formula & space group & system & theory & remark & result \\
\hline
RuCoNiGe6 & C2/c & - & PBE & - & DOS near E$_{F}$ (about ±0.4 eV) 0.484 states/eV per atom; energy relative to the ordered Imm2 structure 0.064 meV per atom \\
K2AgFeF6 & Fm-3m & on the lattice of K2AgTlF6 & PBEsol & - & largest single-site spin moment (m$_{max}$) 4.092 μB \\
Ga4 N3 P1 & No. 215 & - & PBE & - & theoretical VBM–CBM gap 0.0 eV \\
ordered BaHf$_{0.5}$Zr$_{0.5}$O$_{3}$ & No. 225 & (001) in-plane biaxial strain of +1%, no out-of-plane cell relaxation & PBEsol & - & mean NN distance 2.264 Å; distance from zirconium to the closest atom in its first coordination shell 2.096 Å; maximum distance from Zr to its first-shell neighbors 2.118 Å \\
La2 Lu1 O6 Sc1 & No. 6 & +1% [001] uniaxial strain, lateral dimensions fixed & PBE & - & mean NN distance 2.203 Å; distance from scandium to the closest atom in its first coordination shell 2.011 Å; maximum distance from Sc to its first-shell neighbors 2.052 Å \\
Cd1 O4 Sn1 Zn2 & No. 12 & - & PBE & - & theoretical VBM–CBM gap 0.8 eV \\
CoCu & C2/m & - & PBE & - & net magnetization 0.8 Bohr magnetons per atom \\
Mo2O3S3 & C2/m & - & CHGNet 0.3.0 (machine-learned potential) & doubtful: it relaxed to a cell whose proportions differ from the given one's by over 8% & frequency of the lowest Γ-point optical mode (negative values denote imaginary frequencies) -241.4 1/cm \\
Pb2HgSn2Te5 & P4mm & - & r2SCAN & - & V/N 32 Å³/atom \\
Co2 O8 Te1 W1 & No. 3 & - & PBE & - & net magnetization 0.5 Bohr magnetons per atom \\
Nb1 O4 Ru1 & No. 65 & applied [001]–[010] shear of +0.75% & r2SCAN & - & net magnetization 0.2 Bohr magnetons per atom \\
As2 Nb5 P4 Ta1 & No. 44 & (001) plane strained biaxially by -0.5% & PBEsol & - & a 3.337 Å; lattice constant b 3.341 Å; lattice constant c 34.40 Å; density ρ 7.961 g/cm^3; mean NN distance 2.527 Å; distance from niobium to the closest atom in its first coordination shell 2.508 Å \\